Computed values

compound  symmetry  case  functional  remark  result
alpha-quartz SiO₂  -  Sn(Si)–Hᵢ complex, total spin moment of 0 μB in the +1 charge state and 1 μB in the 0 charge state  hybrid DFT (HSE06)  other motions may carry the capture; such barriers missed their lab check, and real ones can be far lower  Marcus barrier for electron capture in charge state +1 0.30 eV
interstitial H near the interface of nitrided SiO2 on Si0.75Ge0.25(110) strained to Si  -  site in a-SiO₂ at 0.5 Å from interface no. 1, bound to 1 N in the +1 state and to 1 Si in the -1 state  hybrid DFT (HSE06)  one site in one model  integrated spin density in charge state +1 0.00 Bohr magnetons; d(H–N), shortest bond of the H atom, q = +1 1.031 Å; IAO atomic charge of H for the defect in charge state +1 0.32 e
a-Ga-Zn-O (cation ratio Ga:Zn = 1:1)  -  O atom (bonded to 2 Ga and 1 Zn; 3.31 Å from the defect) at an O vacancy holding one H (charge +1; as H on metal; the missing O was bonded to 2 Ga and 1 Zn; nearest metals Ga at 1.5 Å, Ga at 2.1 Å, Zn at 2.3 Å, Ga at 3.3 Å and Ga at 3.4 Å)  LAK on r2SCAN geometries  such values missed their lab check; a learned potential made the glass  C_Q(¹⁷O) 4.70 MHz
hydroxylated hexagonal La2O3(0001), with 10.0 OH per nm²  -  surface O atom (bonded to 2 La, and to W of the adsorbate; 0.2 Å above the adsorbate-free surface's top heavy atom) beside the adsorbed product of the step O-H* + WF6 → O-WF5* + HF, coverage 0.83 per nm²  r2SCAN+rVV10  one of several forms of this termination; the surface is metastable, as it has a lower form; the product may have lower forms  shortest O-La bond distance 2.54 Å; d_max(O–La) 2.66 Å; surface–adsorbate O–W bond length 1.80 Å
gaseous AgCl(CO)  -  name: carbonylchlorosilver  binary-encounter-Bethe (BEB) theory on G0W0 levels//ωB97X-D3(BJ)  not checked against measurements  electron-impact total ionization cross section (TICS) at 10 eV 0.00493 Å²; electron-impact total ionization cross section (TICS) at 12 eV 0.760 Å²; electron-impact total ionization cross section (TICS) at 15 eV 2.21 Å²; electron-impact total ionization cross section (TICS) at 20 eV 4.62 Å²; electron-impact total ionization cross section (TICS) at 30 eV 8.21 Å²; electron-impact total ionization cross section (TICS) at 50 eV 11.2 Å²
H abstraction from HCOOH* forming HCOO* and H* on Rh(111) functionalized with 1.9 acac per nm²  -  1.57 nm² cell, acac: acetylacetonate  harmonic transition-state theory on r2SCAN+rVV10//rev-vdW-DF2  the same calculation in rev-vdW-DF2 missed its lab check on clean surfaces' barriers; the slab's lower magnetic state isn't used  log10(k_f/s⁻¹) at 200 °C 11.9; log10(k_f/s⁻¹) at 300 °C 12.1; log10(k_f/s⁻¹) at 400 °C 12.3; log10 of the reverse reaction rate per site in s⁻¹ at unit coverages and 300 °C 5.9
glassy Zn₂SiO₄  -  reaction Si-O + H2 → Si-H + H-O of one molecule with one Si-O bond, one 1.65 Å bond screened for low product energy, nearest neighbours 4 O for the attacked Si and 1 Si plus 2 Zn for the leaving O, whose remaining bonds lie 91° and 111° from this one  rev-vdW-DF2 on r2SCAN+rVV10 geometries  not checked against measurements; a learned potential made the glass; the search is unsure in glasses with a metal  encounter complex energy relative to the infinitely separated molecule and glass 0.23 eV
substrate-free Hf₀.₅Zr₀.₅O₂ film 6 cation layers thick, cut parallel to the (001) plane of the antipolar Pbca crystal  -  indexing cell 10.0 × 5.2 × 5.1 Å, alternate-plane Hf/Zr order, substitution per face: 2 × (2 F for one O) per 53 Å²  r2SCAN+rVV10  not checked against measurements; the bare film is only metastable  substitution energy per O replaced with 2 F, relative to the clean slab, with HF as reactant and H₂O as by-product (negative if exothermic) -3.235 eV; ΔIP vs. bare film (bulk VBM reference, mean of both surfaces) 1.14 eV
gas-phase reaction SiClI₂CH₃ + HI → SiClI₃ + CH₄  -  -  PBE0-D3(BJ)//ωB97X-D3(BJ)  the same calculation in ωB97M-V missed its lab check on activation energies  Δ‡H at 298 K (singlet PES, referenced to separated reactants) 190.0 kJ mol⁻¹
a-In-Zn-O (cation ratio In:Zn = 5:1)  -  O atom (of a hydroxyl; neighbours Zn at 2.17 Å (which has 5 O), In at 2.19 Å (5 O), In at 2.34 Å (6 O); H at 0.969 Å; 0.97 Å from the defect) at interstitial H (charge +1; as a hydroxyl; nearest metals Zn at 2.5 Å, In at 2.6 Å, In at 2.6 Å, In at 3.0 Å and Zn at 3.2 Å), broadening width 1 eV, energies corrected to reproduce the experimental peak in ZnO  r2SCAN with a full core hole  such values missed their lab check; a learned potential made the glass  O K-edge absorption onset at a cross section of 0.25 Mb 533.05 eV; centroid energy of the O K-edge absorption spectrum between 528 and 548 eV 538.74 eV; 1st peak energy in O K-XANES (of 3 peaks) 535.0 eV; O K-edge NEXAFS peak energy (2nd peak out of 3) 536.7 eV; O K-edge absorption peak energy (3rd of 3 peaks) 540.4 eV
gas-phase reaction CH3CH2OH + SiCl(OSiH3)3 → HCl + Si(OSiH3)3(OCH2CH3)  -  second reactant: a molecular model of a chloride; surface modeled: silica  transition-state theory with Eckart tunneling on r2SCAN-D4//ωB97X-D3(BJ)  not checked against measurements  common logarithm of the high-pressure limiting rate coefficient in cm³ molecule⁻¹ s⁻¹ at 100 °C -23.5; common logarithm of the high-pressure limiting rate coefficient in cm³ molecule⁻¹ s⁻¹ at 200 °C -22.0; common logarithm of the high-pressure limiting rate coefficient in cm³ molecule⁻¹ s⁻¹ at 300 °C -20.9; common logarithm of the high-pressure limiting rate coefficient in cm³ molecule⁻¹ s⁻¹ at 400 °C -20.2
HfO2  Pca21  Sc on Hf's site next to interstitial H, charge -1, spin 1/2, about C1 symmetry, nucleus: Hf with 7 O at 2.03 to 2.27 Å, 4.71 Å from the atom with the most spin  hybrid DFT (HSE06)  hardly checked against measurements for such a metal; this charge is never the stable one; the electron may be partly the host's own; the orbital term is left out, and may be large; the isotropic part lacks core polarization  ¹⁷⁷Hf A-tensor eigenvalue of smallest magnitude 19.9 MHz; ¹⁷⁷Hf principal hyperfine coupling constant (middle by magnitude) 20.3 MHz; ¹⁷⁷Hf principal hyperfine coupling constant (largest in magnitude) 21.9 MHz
(0001)-oriented α-Al₂O₃ with its surface hydroxylated to 15.3 bridging OH per nm²  -  surface O atom (bonded to H and 2 Al, and to W of the adsorbate; donating 2 H bonds to O; 0.1 Å below the adsorbate-free surface's top heavy atom; one of 2 alike) beside the adsorbed product of the step O-WCl4* + H2O → O-WCl3(OH)* + HCl (earlier: WCl5 binds at O-H and loses Cl as HCl), surface coverage 0.73 nm⁻²  r2SCAN ΔSCF on r2SCAN+rVV10 geometries  its lab check passed, but had no case like this; the product may have lower forms  E_B(O 1s) (adsorbate-free surface E_vac = 0, calibrated to one experimental line) 535.91 eV; O 1s binding energy shift relative to the substrate peak 1.67 eV; O 1s XPS shift due to initial-state effects, measured from the substrate's own peak 1.48 eV; final-state term of ΔE_B(O 1s) relative to the substrate peak 0.19 eV
GaAl3P4  P-43m  B on Al's site, an ordered alloy  hybrid DFT (HSE06)  -  stable dopant charge state q (the only one) 0.00 e
the reaction SiH4* → SiH3* + H* on Si-terminated MnP-type RhSi(011) (axes b < a < c) precovered with 4.4 PF3 per nm²  -  1.58 nm² cell  rev-vdW-DF2  this method missed its lab check on clean surfaces' barriers; an adsorbed state may be short-lived; it may split as it lands; no saddle was found on the path  forward barrier on the proposed reaction coordinate, measured from the adsorbed reactant 0.01 eV
monoclinic ZrO2  P21/c  Pd on Zr's site, charge -3, spin 1/2, about C1 symmetry, nucleus: O with 3 Zr at 2.12 to 2.17 Å and 1 Pd at 2.26 Å, 2.26 Å from the atom with the most spin  PBEsol on HSE06 geometries  -  isotropic hyperfine interaction with the oxygen-17 nucleus -50.4 MHz; ¹⁷O dipolar hyperfine coupling T (A∥ = a_iso + 2T) -13.3 MHz; local spin population from Voronoi analysis 0.085 electrons
bare Cu(111) slab  -  one impact of a neutral 25 eV Xe atom, normally incident on a substrate at 0 K, aimed 0.1 Å off the outermost copper atom, along a line 0.10 Å from top-layer copper and 1.36 Å from copper 2.1 Å beneath the top, depths from the outermost substrate atom, negative on the vacuum side  r2SCAN molecular dynamics  one trajectory, not a mean  rise in potential energy 64.8 fs into the simulation 10.01 eV; rise in potential energy 105 fs into the simulation 12.63 eV; rise in potential energy 236.6 fs into the simulation 11.51 eV; rise in potential energy 356.1 fs into the simulation 6.06 eV; rise in potential energy 430.3 fs into the simulation 4.12 eV; rise in potential energy 538 fs into the simulation 4.97 eV
BN  F-43m  Zn on B's site, charge +1, spin 1, about C3v symmetry, nucleus: N with 4 B at 1.55 to 1.57 Å, 2.38 Å from the atom with the most spin, mean of 3 alike  PBEsol on HSE06 geometries  -  isotropic hyperfine parameter A_iso of ¹⁴N 0.85 MHz; ¹⁴N anisotropic hyperfine constant b (A∥ = a + 2b) 0.95 MHz; e²Qq/h (¹⁴N) 0.27 MHz; local spin population from Voronoi analysis 0.033 electrons
TaBr₅(ads) → TaBr₄(ads) + Br(ads) on TaSi₂(101̄2) (Si termination, Cl precoverage 7.9 nm⁻²)  -  slab area 1.53 × 10⁻¹⁴ cm² per cell  RPBE//rev-vdW-DF2  the surface itself rearranges; counts from the reactant's rearranged layer; the top may be too high, as its layer is in a higher form than the reactant's; may include a further rebuilding of the surface  transition-state energy relative to the gas-phase reactant 1.72 eV
gas-phase dissociation Cr(CO)4(SMe2) → Cr(CO)3(SMe2) + CO  -  -  ωB97M-V//ωB97X-D3(BJ)  not checked against measurements  bond strength (BDE, 0 K) 1.58 eV
Cu₂Al₃  P3̄m1  suspended 0.56 nm diameter [21̄1̄0]-oriented nanowire, Al₄Cu₃ per period, 7 atoms in total  PBEsol on rescaled r2SCAN geometries  not checked against measurements  energy ΔE above the bulk crystal at T = 0 K with Cu metal as the reservoir for atoms in excess of stoichiometry 0.955 eV atom⁻¹; surface energy per nominal area at 0 K (excess atoms referenced to Cu metal) 1.48 J m-2
polar orthorhombic (Pca21) ZrO₂ with Ca on 3.12% of the cation sites and W on 3.12% of the cation sites  -  stress-free, one Zr₃₀CaWO₆₄ SQS, monodomain, 1 = long axis, 3 = polarization direction with fluorite as the nonpolar reference  DFT-PBEsol  not checked against measurements  elastic modulus C44 79 GPa; elastic modulus C55 80 GPa; elastic modulus C66 115 GPa
amorphous mixed oxide of indium, gallium and zinc in the atomic proportions 1:1:2  -  Ga atom (bonded to 3 O; to 4 O without the defect; 2.41 Å from the defect) at an O vacancy holding one H (charge +1; as H on metal; the missing O was bonded to 2 Ga and 1 Zn; nearest metals Ga at 1.7 Å, Zn at 2.1 Å, Ga at 2.4 Å, Zn at 3.5 Å and Zn at 3.6 Å)  DFT (r2SCAN)  not checked against measurements; a learned potential made the glass; without the cell's charged background, about 0.2 eV higher per unit of positive charge; with the core hole its sign may differ  Ga 1s XPS binding energy shift (initial-state approximation) referenced to the mean of all Ga sites in the defect-free film 0.84 eV; defect-induced initial-state shift in the Ga 1s binding energy of the same atom 1.10 eV
Co  P6₃/mmc  brittle cleavage along a (0001) sheet of Ta solutes occupying Co lattice sites, Ta areal density 4.78 nm⁻², i.e. 1 per 4 in-plane primitive cells, uncharged cell, interlayer spacing 1.98 Å at the cut  RPBE on rescaled PBEsol geometries  not checked against measurements  relaxed W_sep (total for the two surfaces) 3.86 J m-2
reaction Ir(CH2CHCHCH2)(Cp)* → Ir(CH2CHCCH2)(Cp)* + H* on Ir(211) precovered with 1.6 (Cp) per nm²  -  slab area 1.82 × 10⁻¹⁴ cm² per cell  rev-vdW-DF2  this method missed its lab check on clean surfaces' barriers; the clean surface was searched harder than the layer; it binds differently on the clean surface  coverage-induced shift of the transition-state energy from its clean-surface value, both relative to the gas phase 1.25 eV
reaction MoI₄* + Si* → MoI₃* + SiI* on Si-terminated Mo₃Si(110) precovered with 17.7 Si per nm²  -  slab area 1.35 × 10⁻¹⁴ cm² per cell  r2SCAN+rVV10//rev-vdW-DF2  the same calculation in rev-vdW-DF2 missed its lab check on clean surfaces' barriers; the surface itself rearranges; the search may have missed a lower arrangement of the layer; the path may rise further; only an estimate, as no saddle converged  activation barrier with respect to the separately adsorbed reactants 0.70 eV; reverse barrier referenced to the products adsorbed separately 2.30 eV
interstitial Cl in amorphous In-Ga-Zn oxide (In:Ga:Zn = 2:1:2)  -  at a site where it rests at charge -1 as a chloride ion, with Cl bonded to Zn at 2.36 Å, In at 2.58 Å, In at 2.83 Å, Fermi level at the conduction band minimum, against ½Cl2  HSE06 (relaxed in HSE06)  a learned potential made the glass; not checked against measurements; one site in one model; includes a lasting rearrangement of the glass; the glass itself moved as HSE06 relaxed it  formation energy in charge state -1 -1.40 eV
zinc-blende GaAs  F-43m  N on As's site next to S on As's site, charge +1, atom: N with 4 Ga at 2.03 to 2.10 Å, part of the defect  DFT (r2SCAN)  -  ground-state q_Bader(N) -1.34 e
H-passivated Si(100)-2×1 (one H on every dimer atom) after H-to-I exchange at an areal density of 5.1 nm⁻²  -  recoil ejection of SiI from the surface, center-of-mass impulse on SiI along the outward normal, with its Si atom 2.35 Å below the highest atom and 3 Si-Si bonds to the substrate, cell area 1.18 nm², T = 0 K  r2SCAN+rVV10 on r2SCAN geometries  the same calculation in r2SCAN missed its lab check on differences between elements' cohesive energies  unrelaxed removal energy of neutral SiI (all atoms fixed) 6.45 eV
gas-phase dissociative electron attachment e⁻ + Y(NH2)(OEt)2 → Y(NH2)(OEt) + OEt⁻  -  -  CCSD(T)//ωB97X-D3(BJ)  not checked against measurements  reaction threshold energy from thermochemistry at 0 K 3.25 eV
TaN  P6̄2m  vacancy-mediated migration of Os, replacing tantalum, with a tantalum-site vacancy as its partner  PBEsol on r2SCAN geometries  not checked against measurements; may not be converged with the cell's size  solute–vacancy binding enthalpy at 0 K (positive when the pair is bound) 0.28 eV
wurtzite GaN  -  F(N)–Fe(Ga) complex, charge +1, spin 2, about Cs symmetry, nucleus: Fe with 3 N at 1.94 to 1.95 Å, part of the defect and with the most spin  r2SCAN on HSE06 geometries  transition-metal guests' couplings missed their lab check; the orbital term is left out, and may be large  isotropic hyperfine constant a of iron-57 -12.8 MHz; ⁵⁷Fe dipolar hyperfine parameter A_dip (A∥ = A_iso + 2A_dip) -4.20 MHz